r2SCAN gives La2Pt2Pd4B (I4/mmm) (biaxially strained by +2% in the (001) plane, cell otherwise fixed) an average nearest-neighbor distance of 2.398 Å, a minimum distance from La to its nearest neighbors of 3.066 Å and a distance from La to its farthest first-shell neighbor of 3.095 Å.